Calculated properties

Calculations on CuO2Sn [P4mm, No. 99] with rVV10 yield an a-axis lattice constant of 3.866 Å, a lattice parameter c of 4.321 Å, a mass per unit volume of 5.510 g/cc and a mean distance to the closest neighbouring atom of 2.046 Å.